First-principles data

| formula | space group | system | theory | remark | ¹⁷⁷Hf isotropic hyperfine parameter a_iso [MHz] | ¹⁷⁷Hf anisotropic hyperfine parameter b (A∥ = a + 2b) [MHz] |
|---|---|---|---|---|---|---|
| monoclinic HfO₂ | P2₁/c | O monovacancy, charge -1, spin 1/2, on the O site with 4 Hf at a mean 2.20 Å, about C1 symmetry, nucleus: Hf with 6 O at 2.08 to 2.26 Å, with the most spin | DD-PBE0 on HSE06 geometries | hardly checked against measurements for such a metal; the orbital term is left out, and may be large; the isotropic part lacks core polarization | -10.8 | 6.74 |